First-principles data

| Compound | Space group | System | Theory | Result |
|---|---|---|---|---|
| Mg-Mn-Co compound MgMnCo2 | #123 | -0.75% biaxial strain in the (001) plane | PBEsol | electronic density of states near the Fermi level (within about 0.2 eV) 0.751 states/eV per atom; Fermi velocity averaged over the Fermi surface 2.134 10⁵ m/s; spin polarization ratio near the Fermi energy 63.39 %; highest spin magnetic moment among all atomic sites 1.942 μB; E_strain 0.954 meV atom⁻¹; average in-plane stress (tensile positive) -1.677 GPa |
| Zn-Y compound Zn2Y | #227 | - | LDA | electronic density of states near the Fermi level (within about 0.2 eV) 0.663 states/eV per atom |